| formula | symmetry | system | functional | result | lab value |
|---|---|---|---|---|---|
| fcc metallic silver | - | at 9 GPa | PBEsol | electronic DOS in a window of about ±0.2 eV centered on the Fermi energy 0.251 states/eV per atom; average Fermi velocity 14.52 10⁵ m/s; T_m 1712 K | Ag (Fm-3m) at ambient pressure: melting point = 961 °C (>99% pure) |
| SnSi₂Ge₃ | #8 | Cm order | MACE-MPA-0 (machine-learned potential) | volume per atom 24.0 Å³ per atom | - |